Simulation summary

| formula | symmetry | method | formation energy [eV/atom] | lab value |
|---|---|---|---|---|
| vacancy-ordered double perovskite Rb2WCl6 | Fm-3m | r²SCAN+SOC | -1.60 | formation enthalpy = -1429 kJ/mol, or -1.646 eV/atom (single crystal, 298 K) |